Calculated properties

Within AM05, Al2PN (No. 123) is found to have a V/N of 12.4 Å³/atom.

Ta2Sn (No. 139) was studied in r2SCAN, where its DOS within ~0.2 eV of E_F equals 0.384 states/eV per atom and its mean Fermi velocity ⟨v_F⟩ equals 5.512 10⁵ m/s.

MgHg2ZnTe4 (P3m1) was studied in evGW0@r2SCAN, where its calculated smallest direct gap equals 0.883 eV.

Ca2Pd3Ga (No. 166) was studied in r2SCAN (remark: without LO-TO splitting), where its highest Γ-point phonon frequency equals 236 cm^-1.

Within r2SCAN, MnIrCoPb (No. 216) (at 12 GPa) is found to have a net magnetic moment μ of 1.30 μB/atom.

Sc2TeS (No. 194) (-3.6% biaxial strain in the (0001) plane, other dimensions held) was studied in r2SCAN, where its phonon-induced electrical resistivity parallel to the basal plane at room temperature equals 19.46 μΩ cm, its c-axis electron-phonon resistivity at room temperature equals 36.15 μΩ cm, its electron-phonon coupling constant λ equals 0.117 and its electronic mean free path at room temperature equals 18.37 nm.

PbSiCSn (No. 160) was studied in TM, where its V/N equals 21.6 Å³/atom.

Within HISS, PbSn (No. 53) is found to have a DOS within ~0.2 eV of E_F of 0.102 states/eV per atom.